Computed values

Calculations on tetragonal NaBeAs (space group P4/nmm) with hybrid DFT (HSE06) (remark: without LO-TO splitting) yield a highest zone-center phonon frequency of 549 cm⁻¹.
Calculations on tetragonal Pt2AgGa (space group I4/mmm) with DFT (PBEsol) (remark: without LO-TO splitting) yield a highest zone-center phonon frequency of 209 cm⁻¹.
Calculations on chalcopyrite AgGaTe2 with PET-OMAD-S+D3(BJ) (machine-learned potential) (remark: without LO-TO splitting) yield a highest zone-center phonon frequency of 211 cm⁻¹.
With DFT (r2SCAN), we obtain for c-Zr3N4 (space group I-43d) (+1% biaxial strain in the (110) plane, other dimensions held) (remark: without LO-TO splitting) a highest zone-center phonon frequency of 670 cm⁻¹.
Calculations on tetragonal B2PAs (space group P-4m2) (at 8 GPa) with DFT (LDA) (remark: without LO-TO splitting) yield a highest zone-center phonon frequency of 806 cm⁻¹.
With DFT (PBEsol), we obtain for cubic RuCu2Ti (space group F-43m) (remark: without LO-TO splitting) a highest zone-center phonon frequency of 234 cm⁻¹.
Calculations on triclinic Bi3SbS4Br4 (space group P1) (under biaxial strain of +2.4% in the (100) plane, other dimensions fixed) with HSE06+D3(BJ) (remark: without LO-TO splitting) yield a highest zone-center phonon frequency of 334 cm⁻¹.
With r2SCAN+D3(BJ), we obtain for GeSiC2 (space group P-6m2) (+0.5% uniaxial strain along [1-100]) (remark: without LO-TO splitting) a highest zone-center phonon frequency of 933 cm⁻¹.
With SevenNet-l3i5 (machine-learned potential), we obtain for tetragonal GdFe2Si2 (space group I4/mmm) (in the LaFe2Si2 lattice) (remark: without LO-TO splitting) a highest zone-center phonon frequency of 374 cm⁻¹.
With DFT (r2SCAN), we obtain for orthorhombic ZrBiSe (space group Immm) (remark: without LO-TO splitting) a highest zone-center phonon frequency of 220 cm⁻¹.
Calculations on trigonal MgTlBiCl6 (space group P312) ((11-20) in-plane biaxial strain of -2.4%) with DFT (PBEsol) (remark: without LO-TO splitting) yield a highest zone-center phonon frequency of 276 cm⁻¹.
Calculations on monoclinic Zn2TeSe (space group Cm) (under biaxial strain of +2.4% in the (001) plane, other dimensions fixed) with DFT (PBEsol) (remark: without LO-TO splitting) yield a highest zone-center phonon frequency of 218 cm⁻¹.